Simulation summary

r²SCAN predicts that an isolated Cr solute atom in Au (remark: it replaces Au) has an E$_{sol}$ relative to the pure solute element of -0.28 eV, an enthalpy of solution at saturation of 0.12 eV, a ΔV on adding the solute of -1.9 Å³ per solute atom and an impurity moment μ$_{imp}$ of 3.8 Bohr magnetons.

r²SCAN predicts that an isolated Se solute atom in NiSi$_{2}$ [Fm$\bar{3}$m] (remark: it replaces Si; with a chemical potential of -0.1 eV for the replaced atom) has an E$_{sol}$ relative to the pure solute element of 1.56 eV.

r²SCAN gives an isolated As solute atom in Co$_{16}$Zr$_{6}$Si$_{7}$ G phase (remark: it replaces Si; with a chemical potential of -1.77 eV for the replaced atom) an E$_{sol}$ relative to the pure solute element of -1.18 eV.

r²SCAN predicts that an isolated Sn solute atom in AlTi$_{3}$ [Pmmn] (remark: it replaces Al; with a chemical potential of -1.13 eV for the replaced atom) has an E$_{sol}$ relative to the pure solute element of -1.24 eV.